Computed values

When the (0 0 1) face of SnSe₂ (Fd3̄m) (11.1 Å thick layer) is calculated with GGA-PBE, the ionization energy is 5.65 eV.
When the (100) surface of Si3GeSn2 (I-4m2) (8.3 Å film, hydrogen-capped) is calculated with LDA, the ionization energy is 4.49 eV.
We ran LDA on the (1 0 0) face of GeSiN₂O (P2₁) (4.8 Å thick layer) and found that its ionization energy is 7.29 eV.
We ran LDA on the (0 1 0) face of monoclinic ZrO₂ (P2₁/c) (10.5 Å thick layer) and found that its ionization energy is 3.98 eV.
We ran optB88-vdW on the (0 1 0) face of Y₂ScInN₄ (Cm) (8.4 Å thick layer) and found that its ionization energy is 3.34 eV.
We ran LDA on a sheet of P and found that its ionization energy is 6.33 eV.
When neutral V_Se (site 2 of 3) in a sheet of ZrSSe (24-atom supercell) is calculated with HSE (remark: doubtful: the k-mesh, or the interpolation on it, may be too coarse), the ionization energy is 5.09 eV.
As measured, HgTe (F-43m) has an ionisation energy of 5.5 eV (photoelectric threshold). When the (110) surface of HgTe (F-43m) (11.5 Å film) is calculated with PW91, the ionization energy is 4.77 eV.
When a sheet of Ga₂TeSe (P3̄m1) (1L nanosheet) is calculated with HSE06@PBE (remark: doubtful), the ionization energy is 5.81 eV.
We ran GGA-PBE on the (1 0 0) face of Mg₂CaSn₂S₅ (I4/mmm) (8.0 Å thick layer) and found that its ionization energy is 4.68 eV.
When the (0 1 0) face of Au₂O₃ (Fdd2) (12.8 Å thick layer) is calculated with r²SCAN, the ionization energy is 6.71 eV.
We ran r2SCAN+D4 on a sheet of Bi₂Sb₄Se₃Te₆ (C2/m) (2-layer) and found that its ionization energy is 4.97 eV.